Within DFT (LDA), Ca-substituted perovskite SrTiO3 (5 Ca on Sr sites per 8 formula units) (single quasi-random supercell, zero stress) (remark: not checked against measurements; the perovskite cell's tilts and polarity may come from its cation order) is found to have an energy relative to 0.375 perovskite SrTiO3 + 0.625 perovskite CaTiO3 of 67.0 meV per formula unit.